Task: estimate the DFT (r2SCAN) result for YScZn (Pnma, no. 62).
Answer: E_form -0.28 eV/atom